Calculated properties

1. HfTa<sub>2</sub>Nb<sub>2</sub>N<sub>5</sub> [I4mm, No. 107], biaxially strained by +1.5% in the (001) plane, cell otherwise fixed: PBE (remark: doubtful) density of states within about 0.2 eV of the Fermi level 0.386 states/eV per atom, energy relative to the unstrained cell 12.25 meV/atom
2. Pt<sub>3</sub>Ni<sub>3</sub>P<sub>2</sub> [P-4m2, No. 115]: vdW-DF-C09 density of states within about 0.2 eV of the Fermi level 0.960 states/eV per atom
3. fcc In: PBEsol density of states within about 0.2 eV of the Fermi level 0.453 states/eV per atom, mean Fermi velocity 14.56 10⁵ m/s
4. VTaTiC<sub>3</sub> [P3m1, No. 156]: LDA (VWN) density of states at the Fermi level 0.335 states/eV per atom
5. NbTe<sub>2</sub>, 2D sheet: PBEsol mean distance to the nearest neighbour 2.786 Å, height between the outermost atoms 3.690 Å, lattice constant a 3.616 Å, mean distance from the Nb site to its 6 nearest neighbours 2.786 Å
6. AlCu [Pmmn, No. 59], biaxial ε<sub>∥</sub> = +1.2%, (010) plane: PBE density of states within about 0.2 eV of the Fermi level 0.269 states/eV per atom, mean Fermi velocity 8.389 10⁵ m/s, energy relative to the unstrained cell 2.041 meV/atom, mean in-plane stress, positive in tension 1.765 GPa
7. cubic WO<sub>3</sub>, biaxial ε<sub>∥</sub> = +1%, (001) plane: PET-OMat-S (machine-learned potential) (remark: without LO-TO splitting) highest zone-center phonon frequency 615 cm-1
8. CuCrVO<sub>4</sub> [Imma, No. 74]: PBE+U volume 12.4 Å³/atom